Calculated properties

Crystal & Symmetry & Method & CBM effective mass [m_e] \\
\hline
monoclinic CuMnV₄O₁₂ & C2, no. 5 & r2SCAN+U & 4.80 \\